Relaxed structures from a DFT study of a free-standing 0.74 nm thick (100) film of Ni2Si (Pnma); 18 atomic layers, both faces Ni-terminated and cut 0.63 Å above the next Ni layer

They can include metastable forms, forms that only their symmetry keeps from distorting, and reference structures, such as a clean host or a free molecule. Many lattices were held, and may come from another functional.

A film (12 Ni and 6 Si atoms), relaxed in PBEsol:
18
Lattice="3.6987 0 0 0 7.0085 0 0 0 22" pbc="T T F"
Ni 2.774 2.106 7.741
Ni 2.774 6.606 8.347
Si 0.925 0.871 8.395
Si 2.774 4.292 8.386
Ni 0.925 3.065 9.07
Ni 0.925 5.486 9.449
Ni 2.774 1.46 10.062
Ni 2.774 3.903 10.668
Si 2.774 6.189 10.69
Ni 0.925 0.399 11.332
Si 0.925 2.685 11.31
Ni 0.925 4.965 11.938
Ni 2.774 1.982 12.551
Ni 2.774 6.569 12.93
Si 0.925 0.788 13.614
Si 2.774 4.376 13.605
Ni 0.925 3.102 13.653
Ni 0.925 5.611 14.259

A film (12 Ni and 6 Si atoms), relaxed in r2SCAN:
18
Lattice="3.6987 0 0 0 7.0085 0 0 0 22" pbc="T T F"
Ni 2.774 2.114 7.718
Si 0.925 0.877 8.345
Ni 2.774 6.606 8.339
Si 2.774 4.291 8.387
Ni 0.925 3.061 9.065
Ni 0.925 5.485 9.449
Ni 2.774 1.454 10.05
Ni 2.774 3.903 10.665
Si 2.774 6.188 10.693
Ni 0.925 0.399 11.335
Si 0.925 2.683 11.307
Ni 0.925 4.958 11.95
Ni 2.774 1.981 12.551
Ni 2.774 6.565 12.935
Si 0.925 0.787 13.613
Ni 0.925 3.102 13.661
Si 2.774 4.382 13.655
Ni 0.925 5.619 14.282
